formula	system	method	remark	forward barrier from the adsorbed state [eV]	E(TS) − E(separated reactants) [eV]	reverse activation energy relative to the adsorbed products [eV]
geminal-silanol-terminated α-quartz SiO2(0001) (9.7 OH nm⁻²)	etch step (*O)Si(OH)3 + H2O(g) → *OH + Si(OH)4(g) (H2O breaking the last Si-O back bond; once the site has reacted with 1 H2O), 1.44 nm² cell	rev-vdW-DF2//r2SCAN+rVV10	r2SCAN+rVV10 missed its lab check on barriers; a higher saddle may lie on the way	1.35	0.71	1.06